First-principles data

We ran RPBE//rev-vdW-DF2 on the reaction Al(acac)(CH3)* → Al(CH3)* + acac* on Rh(111) (acac: acetylacetonate) and found that its reaction barrier measured from the adsorbed reactant is 1.20 eV.
When the dissociation of adsorbed SiF into adsorbed F and Si on Si-terminated tetragonal WSi2(112) is calculated with optB88-vdW//rev-vdW-DF2 (remark: the same calculation in rev-vdW-DF2 missed its lab check; the surface itself rearranges), the reaction barrier measured from the adsorbed reactant is 0.68 eV.
When NHN(a) → NH(a) + N(a) on the Ru(10-15) facet is calculated with RPBE//rev-vdW-DF2, the reaction barrier measured from the adsorbed reactant is 0.30 eV.
We ran rev-vdW-DF2 on MoO(NH)(OH)* → MoO2(NH)* + H* on the Mo/N-terminated β-Mo2N(001) surface (remark: this method missed its lab check; the program warned about an electronic state) and found that its reaction barrier measured from the adsorbed reactant is 0.82 eV.
When BBB_ad → B2_ad + B_ad on Al-terminated γ-TiAl (110) is calculated with optB88-vdW//rev-vdW-DF2 (remark: the same calculation in rev-vdW-DF2 missed its lab check; the saddle has no imaginary mode on a rigid slab; the surface itself rearranges), the reaction barrier measured from the adsorbed reactant is 1.26 eV.
When the reaction MoO(OH)Br2* → MoOBr2* + OH* on Mo(321) is calculated with optB88-vdW//rev-vdW-DF2 (remark: the same calculation in rev-vdW-DF2 missed its lab check; further bonds break past the saddle), the reaction barrier measured from the adsorbed reactant is 0.29 eV.
We ran rev-vdW-DF2 on acetylacetonate dissociation into CH3C(O)CHC(CH2)O and H on the Ni/Si-terminated (111) surface of NiSi (acac: acetylacetonate) (remark: this method missed its lab check) and found that its reaction barrier measured from the adsorbed reactant is 0.78 eV.
When the reaction Cu(iPr-amd)* → Cu* + iPr-amd* on Al-terminated θ-CuAl2(001) (iPr-amd: N,N'-diisopropylacetamidinate) is calculated with optB88-vdW//rev-vdW-DF2 (remark: the same calculation in rev-vdW-DF2 missed its lab check; the saddle has no imaginary mode on a rigid slab), the reaction barrier measured from the adsorbed reactant is 0.57 eV and the TS energy vs. gas-phase reactant is -3.86 eV.
We ran r2SCAN+rVV10//rev-vdW-DF2 on the reaction Ti(NH2)CpCl* → TiCpCl* + NH2* on N/Ti-terminated TiN(100) (remark: the same calculation in rev-vdW-DF2 missed its lab check) and found that its reaction barrier measured from the adsorbed reactant is 1.16 eV.
When SiCl2I2* → SiCl2I* + I* on Si-terminated TiSi(210) (b < c < a) is calculated with RPBE//rev-vdW-DF2 (remark: an adsorbate has partly split; the barrier may be too low, as DFT didn't follow the whole path; it probably has a faster way to split; the top lies below the separated reactants or products), the reaction barrier measured from the adsorbed reactant is -0.02 eV.
When C2H4* → 2 CH2* on Al-terminated Al3Ti(110) is calculated with optB88-vdW//rev-vdW-DF2 (remark: the same calculation in rev-vdW-DF2 missed its lab check), the reaction barrier measured from the adsorbed reactant is 1.25 eV and the TS energy vs. gas-phase reactant is 0.75 eV.
We ran r2SCAN+rVV10//rev-vdW-DF2 on the reaction Ir(EtCp)(cod)* → Ir(cyclo[C(CHCH3)CHCHCHCH])(cod)* + H* on Ir(111) precovered with 5.0 O per nm² (1.61 nm² cell, cod: 1,5-cyclooctadiene) (remark: the same calculation in rev-vdW-DF2 missed its lab check on clean surfaces' barriers) and found that its reaction barrier measured from the adsorbed reactant is 0.84 eV and its ETS(covered) − ETS(clean), both relative to the gas phase is 0.21 eV.